Task: estimate the mBEEF result for GeCl3 (R-3) (at 4 GPa).
Answer: photon energy at which the absorption coefficient reaches 10 μm⁻¹ 4.219 eV, reflectance at 589 nm 10.16 %, index of refraction at 589 nm 1.936, k at 589 nm 0.000, index of refraction at 193 nm 2.212 and k at 193 nm 0.977

Q: What does r2SCAN meta-GGA give for HfMo₂VO₈ (C222, #21) (remark: not the ground state)?
A: The E_f is -2.6 eV per atom.

Task: estimate the HISS result for Mn7Co (R-3m).
Answer: mean density of states in a window of roughly ±0.2 eV centred on E_F 0.485 states/eV per atom, spin polarization near the Fermi level -48.35 % and maximum site-projected spin moment 4.416 Bohr magnetons

Task: estimate the HSE12s result for Fe₂Co₃PtNi₂ (Pmm2, #25) (remark: doubtful: the cell isn't fully relaxed).
Answer: magnetic moment per atom 2.0 μ_B/atom